DFT results

the reaction Al(CH3)2Cl* → Al(CH3)2* + Cl* on Al/Ni-terminated NiAl(110) precovered with 8.5 CO per nm², 0.94 nm² cell / r2SCAN+rVV10//rev-vdW-DF2 (remark: the same calculation in rev-vdW-DF2 missed its lab check on clean surfaces' barriers; the saddle has no imaginary mode on a rigid slab; any barrier to entering the layer is left out) / energy of the transition state relative to the gas-phase reactant: -0.23 eV
the reaction SiI3OC(CH3)(CHC(CH3)(O))* → SiI2OC(CH3)(CHC(CH3)(O))* + I* on Co/Si-terminated CoSi2(110) / r2SCAN+rVV10//rev-vdW-DF2 (remark: the same calculation in rev-vdW-DF2 missed its lab check; the saddle has no imaginary mode on a rigid slab) / energy of the transition state relative to the gas-phase reactant: -2.17 eV
SiH$_{4}$* → SiH$_{3}$* + H* on Mo(110) already carrying 6.2 × 10¹⁴ I adatoms/cm², supercell area of 1.12 nm² / r2SCAN+rVV10//rev-vdW-DF2 (remark: the same calculation in rev-vdW-DF2 missed its lab check on clean surfaces' barriers; any barrier to entering the layer is left out; the saddle is mainly another motion than the bond's breaking) / energy of the transition state relative to the gas-phase reactant: -0.15 eV
the reaction N2H4* → NH2NH* + H* on Ir(111) precovered with 2.5 Me-amd per nm², 1.61 nm² cell, Me-amd: N,N'-dimethylacetamidinate / rev-vdW-DF2 (remark: this method missed its lab check on clean surfaces' barriers; any barrier to entering the layer is left out) / energy of the transition state relative to the gas-phase reactant: -0.57 eV
reaction HN(CH3)2* → N(CH3)2* + H* on Al-terminated γ-TiAl(110) precovered with 8.8 C per nm², supercell area of 1.37 nm² / optB88-vdW//rev-vdW-DF2 (remark: the same calculation in rev-vdW-DF2 missed its lab check on clean surfaces' barriers; the layer has a lower arrangement that the search missed; the surface itself rearranges; counts from the reactant's rearranged layer; may include a further rebuilding of the surface; the layer is metastable; any barrier to entering the layer is left out) / energy of the transition state relative to the gas-phase reactant: -1.32 eV
CH$_{3}$CH(CH$_{3}$)OH(ads) → CH$_{3}$CH(CH$_{3}$)O(ads) + H(ads) on Ru(0001) with 0.6 nm⁻² of preadsorbed para-cymene, 1.59 nm² cell, cymene: p-cymene / r2SCAN+rVV10//rev-vdW-DF2 (remark: the same calculation in rev-vdW-DF2 missed its lab check on clean surfaces' barriers; any barrier to entering the layer is left out) / energy of the transition state relative to the gas-phase reactant: -0.33 eV
CH$_{3}$OH* → CH$_{2}$OH* + H* on Rh(111) at a MeCp precoverage of 1.9 nm⁻², supercell area of 1.57 nm² / optB88-vdW//rev-vdW-DF2 (remark: the same calculation in rev-vdW-DF2 missed its lab check on clean surfaces' barriers; any barrier to entering the layer is left out) / energy of the transition state relative to the gas-phase reactant: 0.13 eV
dissociation of adsorbed H$_{2}$ into 2 adsorbed H on Si-terminated tetragonal MoSi$_{2}$(112) precovered with Cl at 8.1 atoms/nm², supercell area of 1.24 nm² / optB88-vdW//rev-vdW-DF2 (remark: the same calculation in rev-vdW-DF2 missed its lab check on clean surfaces' barriers; the layer has a lower arrangement that the search missed; the surface itself rearranges; counts from the reactant's rearranged layer; may include a further rebuilding of the surface; DFT didn't follow the whole path) / energy of the transition state relative to the gas-phase reactant: 0.84 eV